Simulation summary

Q: What does ωB97X-D3(BJ) give for the gas-phase ligand exchange CuI + Al(N(CH3)2)3 → Cu(N(CH3)2) + Al(N(CH3)2)2I?
A: The d(Cu-I) for the reacting bond of reactant 1 is 2.37 Å, the Mayer bond order of the first reactant's reacting copper–iodine bond is 1.04, the Hirshfeld charge of Cu in the first reactant is 0.36 e, the reacting Al-N bond distance in reactant 2 is 1.78 Å, the MBO(Al–N) for the reacting bond in the second reactant is 1.11 and the Hirshfeld charge on Al in the second reactant is 0.58 e.